Computed values

Compound  Symmetry  System  Theory  Remark  Result
Mo(100) surface carrying 2.5 adsorbed fluorine atoms per nm², with no termination before adsorption  -  reaction 1/2 F2(g) → F(surface), 0.79 nm² cell  rev-vdW-DF2//r2SCAN+rVV10  r2SCAN+rVV10 missed its lab check; a rebuilt layer, which a real surface needn't reach; r2SCAN+rVV10's magnetism here may be an artefact  mean reaction energy between zero coverage and this coverage -4.29 eV; incremental reaction energy, averaged from 1.3 per nm² up to this coverage -4.26 eV
aqueous Si-N bond scission in Si(NHSiH3)F2-NHSiH3 (a cluster representing silicon nitride) by HF in the presence of H3O⁺  -  3 further explicit waters, etchant at 1 mol/L, its parts already together, associative path  r2SCAN-D4/SMD//B3LYP-D4  this method missed its lab check; in ωB97M-V/SMD it lies below a neighboring minimum, so is no barrier from that side  Gibbs free energy of the second transition state (H transfer) relative to the separated reactants at 25 °C 20.5 kJ mol⁻¹; free energy of the fourth transition state (forming the Si–O bond) with respect to the isolated reactants at 25 °C -11.1 kJ mol⁻¹
LaPdSn2  Cmcm  r2SCAN structure, axes a < c < b  HSE06 + Boltzmann transport with a constant relaxation time  the same calculation in r2SCAN missed its lab check on Hall coefficients for a constant mean free path; a component's sign depends on the scattering that is assumed; so anisotropic that a polycrystal's value can lie far from the mean  ordinary R_H (B ∥ a, B → 0, 295 K) 7.63 ×10⁻¹⁰ m³/C; ordinary R_H at 295 K (H ∥ b, low-field limit, negative if electron-like) 0.041 ×10⁻¹⁰ m³/C; low-field ordinary Hall coefficient R_H at 295 K for B ∥ c 0.532 ×10⁻¹⁰ m³/C; direction-averaged ordinary low-field Hall coefficient R_H at 295 K (negative for electrons) 2.74 ×10⁻¹⁰ m³/C
wurtzite GaN with Mg on 8.33% of the cation sites and Ti on 8.33% of the cation sites  -  (0001) film at +2% biaxial strain, one quasi-random Ga40Mg4Ti4N48 cell, single domain  LDA  not checked against measurements  stiffness coefficient C11 303 GPa; stiffness coefficient C12 112 GPa; stiffness coefficient C13 100 GPa; stiffness coefficient C33 300 GPa; stiffness coefficient C44 90 GPa
CNH2* → CNH* + H* on the Sc/Si-terminated ScSi(010) surface (lattice constants c < a < b)  -  -  harmonic transition-state theory on rev-vdW-DF2  this method missed its lab check on barriers  log10 k_b (s⁻¹ per site, unit coverages) at 300 °C -0.3
Ru(EtCp)2 adsorbed on β-Si3N4(0001) with 6.0 F and 6.0 NH per nm²  -  coverage 0.67 per nm², intact  RPBE-D3//r2SCAN+rVV10  not checked against measurements  E_ads (negative for stable adsorption) -0.68 eV
gaseous AuCl(N2)  -  -  PBE0-D3(BJ)  -  electric dipole moment 4.24 D; HOMO energy level -8.06 eV; calculated H-L gap 5.79 eV; zero-point vibrational correction 24.4 kJ mol⁻¹; standard molar entropy at 298 K 302 J/(mol K); calculated harmonic wavenumber of the strongest IR absorption band 2417 1/cm
polar orthorhombic (Pca21) ZrO2 with Ca on 3.12% of the cation sites and Nb on 6.25% of the cation sites  -  stress-free, one quasi-random Zr29Nb2CaO64 cell  LDA  not checked against measurements  one third of the trace of the optical dielectric tensor 5.57
bixbyite yttrium oxide  -  complex of a N substitutional on O and H in an interstitial position (N_O–H_i), in its lowest form at each charge  r²SCAN  the pair may not be bound; not checked against measurements  lowest eigenvalue of the elastic dipole tensor in charge state -2, with the Fermi level at the VBM (positive for lattice expansion) 5.3 eV; P_2 (principal elastic dipole components ordered P_1 ≤ P_2 ≤ P_3, positive = expansive), q = -2, E_F = E_VBM 7.9 eV; P_max(q = -2, E_F = E_VBM), largest eigenvalue of the elastic dipole tensor (positive = expansion) 9.8 eV
TlCu2Te2  I4/mmm  r2SCAN structure  LAK  -  areal ballistic conductance for transport normal to the (001) plane 0.113 ×10¹⁵ S/m²; areal ballistic conductance for transport normal to the (100) plane 0.345 ×10¹⁵ S/m²; areal ballistic conductance for transport normal to the (110) plane 0.359 ×10¹⁵ S/m²; areal ballistic conductance for transport normal to the (101) plane 0.335 ×10¹⁵ S/m²; areal ballistic conductance for transport normal to the (111) plane 0.355 ×10¹⁵ S/m²
gaseous GaBrI  -  name: bromoiodogallium  B2GP-PLYP-D3(BJ)//ωB97X-D3(BJ)  not checked against measurements; probably a little low, as the bonds to iodine come out too short  E(neutral) − E(anion) with both at the neutral equilibrium geometry 2.39 eV; anion vertical electron detachment energy (VEDE) 3.48 eV
m-HfO2(-111) fluorinated to 18.3 F atoms/nm²  -  one impact of a neutral 15 eV Ar atom, incident along the normal, aimed at a point 0.1 Å from the highest Hf atom, on a line that passes 0.54 Å from F 1.8 Å above the top and 0.10 Å from Hf at the top, slab at 0 K, depths below the host's highest atom, negative above it  r2SCAN molecular dynamics  the total energy wasn't well conserved; one trajectory, not a mean  instantaneous slab kinetic energy (t = 1.3 fs) 0.00 eV; instantaneous slab kinetic energy (t = 8.9 fs) 0.00 eV; instantaneous slab kinetic energy (t = 16.7 fs) 0.10 eV; instantaneous slab kinetic energy (t = 23.8 fs) 2.04 eV; instantaneous slab kinetic energy (t = 28 fs) 4.76 eV; instantaneous slab kinetic energy (t = 44.1 fs) 5.94 eV
hydroxylated α-Al2O3(0001), with 15.3 bridging OH per nm²  -  surface O atom (bonded to H and 2 Al, and to Al of the adsorbate; donating 2 H bonds to O; 0.1 Å above the adsorbate-free surface's top heavy atom) beside the adsorbed product of the step O-H* + AlMe2(OiPr) → O-AlMe(OiPr)* + CH4, coverage 0.73 per nm²  r2SCAN+rVV10  the product may have lower forms  oxygen–hydrogen bond length 0.99 Å; smallest bonded O–Al distance 1.86 Å; maximum O–Al bond length 2.17 Å; bond length between surface O and adsorbate Al 1.90 Å; H-to-acceptor separation in the shortest hydrogen bond donated to oxygen 1.90 Å
the gas-phase dissociative ionization e⁻ + Ga(NHMe) → Ga⁺ + NHMe + 2 e⁻  -  -  r2SCAN-D4//ωB97X-D3(BJ)  not checked against measurements  0 K thermochemical threshold energy 9.37 eV
Si adsorbed on Al-terminated Al3Ta(110)  -  1.4 Si atoms/nm², most stable site  BEEF-vdW on rescaled rev-vdW-DF2 geometries  the same calculation in rev-vdW-DF2 missed its lab check on pure metals; metastable, as a structure with a displaced host atom lies lower  adsorption energy (Si taken from solid Si, negative if exothermic) 0.62 eV
low quartz (silica)  -  Fe in an interstitial position (Fe_i), charge +2, spin 2, about C1 symmetry, nucleus: O with 2 Si at 1.67 Å and 1 Fe at 2.01 Å, 2.01 Å from the atom with the most spin, mean of 2 alike  r2SCAN on HSE06 geometries  in a test radical the isotropic part was over 25% off the all-electron value  isotropic ¹⁷O HFCC -8.25 MHz; ¹⁷O anisotropic hfi parameter (A∥ − a)/2 -1.79 MHz
amorphous indium-zinc oxide (1:3 In:Zn)  -  Zn atom (bonded to 5 O; 3.24 Å from the defect) at an O vacancy (charge +2; the missing O was bonded to 2 In and 2 Zn; nearest metals In at 2.1 Å, Zn at 2.6 Å, Zn at 2.6 Å, In at 2.7 Å and Zn at 3.2 Å)  r²SCAN  such values missed their lab check; a learned potential made the glass; includes a lasting rearrangement of the glass  ⁶⁷Zn NQCC (C_Q) 23.5 MHz; asymmetry η_Q of the quadrupole coupling tensor 0.23
Si-terminated fluorite NiSi2(111) / C11b WSi2(110) junction  -  listed from the bottom up, matched at 4:3 surface cells, strained by up to 1.6%, close-packed rows parallel  r²SCAN  an idealized interface  area-normalized net Bader charge of the bottom NiSi2 slab -1.6 e/nm²; Q_Bader/A of the upper WSi2 1.6 e/nm²
the reaction Mo((CH3)3CN)2(N(CH3)2)2* + H* → Mo((CH3)3CN)2(N(CH3)2)* + HN(CH3)2* on Si-terminated tetragonal MoSi2(112)  -  -  RPBE//rev-vdW-DF2  this method puts whole depositions too far uphill  reaction energy with each species adsorbed separately -1.35 eV
Pca2_1 Hf0.5Zr0.5O2:(Y,Sc) with 3.12% Y and 3.12% Sc on the cation sublattice and 1.56% charge-compensating V_O on the O sublattice  -  stress-free, one quasi-random Hf15Zr15YScO63 cell, single domain, axis 1 the long one and 3 along the polarization as counted from fluorite  r2SCAN+rVV10  -  clamped-ion contribution to the piezoelectric constant e33 0.60 C/m2; ionic contribution to the piezoelectric coefficient e33 -1.95 C/m2; elastic constant C33 without internal-strain relaxation 432 GPa
h-BN-like AlN with 16.7% Er substitution on the cation sublattice, layers constrained to be planar  -  stress-free, one quasi-random Al40Er8N48 cell  HSE06 on r2SCAN+rVV10 geometries  not checked against measurements  total energy difference with respect to the wurtzite phase 229.2 meV per formula unit
amorphous gallium-zinc oxide (1:1 Ga:Zn)  -  O vacancy (charge +1; the missing O was bonded to 2 Ga and 2 Zn; nearest metals Ga at 1.7 Å, Zn at 2.0 Å, Ga at 2.5 Å, Zn at 2.7 Å and Zn at 2.9 Å)  HSE06  not checked against measurements; a learned potential made the glass  energy with respect to the mean of the two adjacent charge states (positive means this state is never stable) 0.55 eV
wurtzite AlN alloyed with Ca and Ta at 33.3% and 16.7% of the cation sites, respectively  -  stress-free, one quasi-random Al24Ca16Ta8N48 cell  r²SCAN  the same calculation in r2SCAN+rVV10 missed its lab check; functionals disagree widely  thickness coupling coefficient kt² 19.8 %
amorphous InGaZnO4 (a-InGaZnO4)  -  O atom (bonded to 1 In and 2 Ga; 3.12 Å from the defect) at an O vacancy (charge 0; the missing O was bonded to 1 In, 1 Ga and 2 Zn; nearest metals Ga at 1.7 Å, Zn at 1.8 Å, Zn at 2.3 Å, In at 2.4 Å and Zn at 3.2 Å)  r²SCAN  not checked against measurements; a learned potential made the glass; with the core hole its sign may differ  initial-state contribution to the O 1s binding energy shift from the average over O atoms in the defect-free film 0.04 eV; initial-state O 1s core-level binding energy shift relative to the same atom in the defect-free structure -0.43 eV